Fe₂O(SO₄)₂·8H₂O in P-1
functional: r2SCAN+U+rVV10
density: 2.03 g/cm³
energy above competing phases: 37 meV/atom
lab value: Fe2(SO4)2O(H2O)8 (hohmannite, P-1): density = 2.255 g/cm³ (measured specific gravity)